Calculated properties

## non-crystalline Ta2O5 with 4.7 surface OH groups per square nanometer, MoCl5 adsorbed on a full inhibitor layer of butanethiol (bound by BuSH + OH* → C4H9S* + H2O; 3.1 per nm²), cell footprint 1.27 nm²
r2SCAN+rVV10 results
remark: one patch of a glass that a learned potential made; the slab has a lower form
shortest distance from the molecule's Cl to the surface's Ta: 2.51 Å
shortest distance from the molecule's Mo to an inhibitor's S: 2.45 Å
height of the precursor's Mo above the undisturbed layer's top heavy atom: -1.4 Å
net Bader charge of the adsorbed molecule: -0.36 e